* w-aluminum nitride, vanadium on the Al site, charge -1, spin 3/2, about C1 symmetry, nucleus: Al with 4 N at 1.84 to 1.91 Å, 3.14 Å from the atom with the most spin: DD-PBE0 on HSE06 geometries ²⁷Al nuclear quadrupole coupling constant (NQCC) -4.79 MHz, ∫(ρ↑ − ρ↓) dV over the atom's Voronoi cell 0.011 electrons
* corundum (aluminium oxide), Ga-Y pair (Ga<sub>Al</sub>–Y<sub>Al</sub>), charge +1, spin 1/2, about C1 symmetry, nucleus: Al with 6 O at 1.80 to 2.02 Å, 2.0 Å from the atom with the most spin: PBEsol on HSE06 geometries ²⁷Al nuclear quadrupole coupling constant (NQCC) 4.56 MHz, ∫(ρ↑ − ρ↓) dV over the atom's Voronoi cell -0.004 electrons